First-principles data

WC run on NiPdPtFe (Pmm2), +3.6% isotropic strain within the (001) plane finished: density of electronic states g(E) within roughly 0.4 eV on either side of the Fermi level = 1.003 states/eV per atom, spin polarisation of the electronic states near the Fermi level = -53.64 %, maximum site-projected spin moment = 3.234 μ_B
AM05 run on V2TiHfSe8 (Cmm2) finished: density of electronic states g(E) within roughly 0.4 eV on either side of the Fermi level = 0.556 states/eV per atom, spin polarisation of the electronic states near the Fermi level = 48.99 %, maximum site-projected spin moment = 1.170 μ_B